According to rev-vdW-DF2, CCHCHCC* → CHCHC* + C2* on Ru(10-15) (remark: this method missed its lab check) has a barrier height from the adsorbed reactant to the transition state of 0.94 eV.
According to r²SCAN+rVV10//rev-vdW-DF2, the dissociation of adsorbed CH3CCH into adsorbed CH3CC and H on Rh(111) (remark: the same calculation in rev-vdW-DF2 missed its lab check; the slab's lower magnetic state isn't used) has a barrier height from the adsorbed reactant to the transition state of 0.95 eV and an ETS relative to the gas-phase reactant of -2.18 eV.
According to r²SCAN+rVV10//rev-vdW-DF2, the dissociation of adsorbed MoOCl3 into adsorbed MoCl3 and O on Mo(110) (remark: the same calculation in rev-vdW-DF2 missed its lab check; it probably has a faster way to split; further bonds break past the saddle) has a barrier height from the adsorbed reactant to the transition state of 0.62 eV and an ETS relative to the gas-phase reactant of -5.20 eV.
At the rev-vdW-DF2 level, BH2OC(CH3)(CHC(CH3)(O))* → BH2* + acac* on Cu(111) (acac: acetylacetonate) (remark: this method missed its lab check) shows a barrier height from the adsorbed reactant to the transition state of 0.99 eV and an ETS relative to the gas-phase reactant of 0.86 eV.
At the r²SCAN+rVV10//rev-vdW-DF2 level, the dissociation of adsorbed COOH into adsorbed COH and O on Ir(211) (remark: the same calculation in rev-vdW-DF2 missed its lab check) shows a barrier height from the adsorbed reactant to the transition state of 1.43 eV.
At the r²SCAN+rVV10//rev-vdW-DF2 level, the surface reaction ZnCl(ads) → Zn(ads) + Cl(ads) on Ni(111) (remark: the same calculation in rev-vdW-DF2 missed its lab check) shows a barrier height from the adsorbed reactant to the transition state of 0.14 eV.
At the optB88-vdW//rev-vdW-DF2 level, the reaction TiF2* → TiF* + F* on Si/Ti-terminated C54-TiSi2(131) (axes a < b < c) (remark: the same calculation in rev-vdW-DF2 missed its lab check; the saddle has no imaginary mode on a rigid slab; the surface itself rearranges) shows a barrier height from the adsorbed reactant to the transition state of 1.11 eV.